DFT results

Task: estimate the DFT-r2SCAN result for Al8N2P4SbAs [Fmm2] (uniaxial strain ∥ [001]: +4.5%, transverse dimensions constant) (remark: doubtful: the gap is so narrow that the bands may be crossed or inverted).
Answer: calculated band gap 0.13 eV

Q: What does HSEsol give for 6R-TaSe2?
A: The calculated band gap is 0.00 eV.
Experiment gives TaSe2 (phase not stated) a band gap of 0 eV (a metal, no gap).

Q: What does DFT-HSE06 give for PdSiSe3 [C2/m] (uniaxial strain ∥ [100]: +2%, transverse dimensions constant)?
A: The calculated band gap is 1.92 eV.

Task: estimate the rev-vdW-DF2 result for Pb3Hg2S5 [R3m].
Answer: calculated band gap 0.63 eV

Task: estimate the DFT-PBEsol result for Ge5SnS5Se [P3m1] (at 4.5 GPa).
Answer: calculated band gap 0.00 eV

Q: What does MS-B86bl give for Hf7Rh6 [R-3m]?
A: The calculated band gap is 0.00 eV.

Task: estimate the DD-r2SCANH result for C10H2CuF12O4 [P-1] (at 4 GPa).
Answer: calculated band gap 5.48 eV

Q: What does DFT-HSE06 give for BaMn2As2O [P4/mmm] (↑↑↓)?
A: The calculated band gap is 0.00 eV.

Task: estimate the DFT-HSE06 result for In2Te [P6_3/mmc].
Answer: calculated band gap 0.00 eV

Task: estimate the HSE06+D3(BJ) result for CaIn2O4 [I4/mmm].
Answer: calculated band gap 1.94 eV
As measured, CaIn2O4 (Pnma) has a band gap of 3.2 eV (powder, approximate, RuO2-loaded photocatalyst).

Task: estimate the DFT-r2SCAN result for As2Te3 [R-3c].
Answer: calculated band gap 0.00 eV
Experiment gives As2Te3 (amorphous) an optical gap of 0.87 eV.

Task: estimate the DFT-r2SCAN result for SnGeS2 [R-3m].
Answer: calculated band gap 0.00 eV

Task: estimate the PBEsol+DMFT result for CaRhCoP2 [I-4m2] (+0.75% biaxial strain parallel to (100)).
Answer: calculated band gap 0.00 eV

Q: What does WC give for TiPt2Al4 [R-3m]?
A: The calculated band gap is 0.00 eV.

Task: estimate the DFT-HSE06 result for Cs4MgCdSi2 [C2/m].
Answer: calculated band gap 0.71 eV

Q: What does MN12-SX give for Na2Li4UO6 [P-3m1]?
A: The calculated band gap is 3.54 eV.